Calculations on O on N's site with added H near the interface of Al2O3 on GaN(0001) (4.1 Å deep in GaN, interface 1, Ga-face (0001) GaN/Al2O3) with HISS (remark: one site in one model; the passivant doesn't stay bonded at the defect; its depth differs with its charge; not checked against measurements) yield a binding energy relative to an isolated H atom (positive if bound) with the Fermi level at the valence band maximum of GaN of 3.91 eV and an energy gain on capture of a neutral H atom from vacuum (Fermi level at the centre of the GaN gap, positive if exothermic) of 1.89 eV.

Calculations on Au on Ge's site in alpha-quartz GeO2 [P3121] with hybrid DFT (HSE06) yield a luminescence band width at room temperature for capture of an electron by the defect with charge 0 of 0.67 eV.

With LAK on r²SCAN geometries, we obtain for a Ga atom (with a share of the trapped electrons; neighbours O at 1.91, 1.92 and 1.94 Å; nearest metal In at 2.69 Å; 1.72 Å from the defect) at an O vacancy holding one H (charge -1; as H on metal; the missing O was bonded to 3 In and 1 Ga; nearest metals In at 1.6 Å, Ga at 1.7 Å, In at 2.4 Å, In at 2.4 Å and Ga at 3.6 Å) in a-InGaO (In:Ga = 1:1) (remark: such values missed their lab check; a learned potential made the glass; metals trap two of the electrons, and in HSE06 such forms are almost never as stable as charge +1) a C_Q(⁷¹Ga) of -16.9 MHz and an electric-field-gradient (EFG) asymmetry η of 0.74.

Calculations on germanium(II) telluride [R3m] (polar rhombohedral structure, in hydrostatic tension) with DFT (r2SCAN) yield a mean stress σ_m in hydrostatic tension at 5% mean normal strain of 1.66 GPa and a mean stress σ_m in hydrostatic tension at 6% mean normal strain of 1.48 GPa.

With RPBE on rescaled r²SCAN geometries, we obtain for P in an interstitial position in platinum dialuminide [Fm-3m] (most stable, P-for-Pt kick-out, P surrounded by 8 Al, host Pt relaxed off lattice sites, μ_P from PH3 with loss of H2) (remark: not checked against measurements; the lowest interstitial has a host atom off its site, which may take a high barrier to reach; in the undisturbed crystal it would dissolve less, bind to vacancies much more strongly and perhaps move faster) an E_sol (no ZPE) of 0.33 eV and a solution energy including r2SCAN zero-point energy of 0.14 eV.

With DFT (r2SCAN), we obtain for an H atom (neighbours In at 1.81 Å (which has 4 O), In at 1.94 Å (5 O); nearest O at 2.61 and 2.69 Å) at an O vacancy holding one H (charge +1; as H on metal; the missing O was bonded to 3 In; nearest metals In at 1.9 Å, In at 2.1 Å, In at 2.3 Å, In at 3.1 Å and Ga at 3.3 Å) in a-In–Ga–Zn–O with cation ratio In:Ga:Zn = 2:1:1 (remark: such values missed their lab check, which had only other elements; a learned potential made the glass) a ²H quadrupolar coupling constant (C_Q) of 0.059 MHz and an electric-field-gradient (EFG) asymmetry η of 0.29.

Calculations on Ti(CH3)Cl2(ads) → Ti(CH3)Cl(ads) + Cl(ads) on Ti5Si3(0001) with mixed Si/Ti termination with optB88-vdW//rev-vdW-DF2 (remark: this method puts whole depositions too far uphill; the program warned about an electronic state) yield a reaction energy with each species adsorbed separately of -0.49 eV.

With transition-state theory on PBEsol with r²SCAN+rVV10's prefactor, we obtain for a single Ti atom adsorbed on the Ag(111) surface at a biaxial tensile strain of 1.5% (remark: not checked against measurements; only a scale, as the barrier is under 3 kT) a single-path hopping rate in the most favorable direction at 25 °C of 6e+11 s⁻¹, a single-path hopping rate in the most favorable direction at 100 °C of 7.4e+11 s⁻¹, a single-path hopping rate in the most favorable direction at 250 °C of 9.5e+11 s⁻¹ and a single-path hopping rate in the most favorable direction at 400 °C of 1.1e+12 s⁻¹.

Calculations on Al replacing Si adjacent to B replacing Si in hafnium(IV) silicate [I4_1/amd] (charge -1, spin 1/2, about Cs symmetry, nucleus: Si with 4 O at 1.63 to 1.64 Å, 4.15 Å from the atom with the most spin) with PBEsol on HSE06 geometries (remark: the isotropic part lacks core polarization) yield a Fermi-contact hyperfine coupling a for silicon-29 of 0.53 MHz and an A_dip(²⁹Si) (A∥ = A_iso + 2A_dip) of -0.14 MHz.

Calculations on C replacing O adjacent to K in an interstitial position in alpha-quartz silicon(IV) oxide [P3_221] (charge +1, spin 1, about C1 symmetry, nucleus: Si with 3 O at 1.59 to 1.63 Å and 1 C at 1.82 Å, 1.82 Å from the atom with the most spin) with hybrid DFT (HSE06) (remark: the isotropic part lacks core polarization) yield a weakest principal silicon-29 hyperfine coupling of 28.4 MHz, a ²⁹Si hyperfine parameter A_2 (principal values ordered by magnitude) of 30.0 MHz and a ²⁹Si A-tensor eigenvalue of greatest magnitude of 33.9 MHz.

Calculations on a substitutional I impurity in diamond (carbon) (Δμ_i = 0 for all elements, relative to the elemental phases) with rev-vdW-DF2 with HSE06 band edges (remark: not checked against measurements) yield a ΔH_f (E_F = E_VBM + E_g/2) of 22.72 eV and an energetically most favorable charge state, Fermi level halfway between VBM and CBM of 1 e.

Calculations on an O atom (bonded to 3 In; 2.67 Å from the defect) at an O vacancy with one H 2.1 Å away (charge -1; as H on metal; the missing O was bonded to 3 In and 1 Zn; the metals nearest to the vacant site are In at 1.6 Å, In at 1.8 Å, Zn at 2.4 Å, In at 2.8 Å and In at 3.5 Å) in a-In–Ga–Zn–O with cation ratio In:Ga:Zn = 10:1:1 with LAK on r²SCAN geometries (remark: such values missed their lab check; a learned potential made the glass; it may ionize in a larger cell; metals trap two of the electrons, and in HSE06 such forms are almost never as stable as charge +1) yield a ¹⁷O NMR quadrupolar coupling parameter C_Q of 4.43 MHz.

With PBE0-D3(BJ)/SMD//B3LYP-D4 with no outer waters, we obtain for the aqueous conversion of [Ga(C3H4N2)3(H2O)3]³⁺ (octahedral, singlet, ligand bound by 3 ring N, protonated at ring N ×3) to [Ga(C3H4N2)3(H2O)2]³⁺ (trigonal bipyramidal, singlet, ligand bound by 3 ring N, protonated at ring N ×3) (balanced by liquid water; ligand, in any protonation state: imidazole) (remark: not checked against measurements) a standard Gibbs free energy change at 25 °C of 10.2 kJ mol⁻¹.

Calculations on the gas-phase dissociation Ti(NHMe)(NMe2)3⁻ → Ti(NMe2)3⁻ + NHMe with ωB97M-V//ωB97X-D3(BJ) (remark: not checked against measurements; a ground state's spin is unsure) yield an E_diss at 0 K of 3.90 eV.

Calculations on aqueous Si-O scission with H3PO4 as the etching species (Si(OSiH3)(OH)2-OSiH3 cluster for SiO2) (6 additional explicit water molecules, 1 M etchant, associative mechanism) with ωB97M-V/SMD//B3LYP-D4 (remark: this method missed its lab check) yield a Gibbs free energy of activation ΔG‡ at 25 °C for the greatest climb from the reactants or any previously reached minimum of 71.6 kJ mol⁻¹, a common logarithm of the transition-state theory (TST) rate per bond per second in 1 molar etchant at 25 °C of 0.3 and a log_10 of the second-order transition-state theory rate constant per bond in M⁻¹ s⁻¹ (25 °C, dilute limit) of 0.3.

With r²SCAN+rVV10 on rescaled rev-vdW-DF2 geometries, we obtain for substitutional Mg at a site 5.2 Å below the Mo(111) surface (remark: the same calculation in rev-vdW-DF2 missed its lab check on pure metals) a substitution energy E_sub (Mg on the Mo site, elemental solid reference states) of 1.41 eV.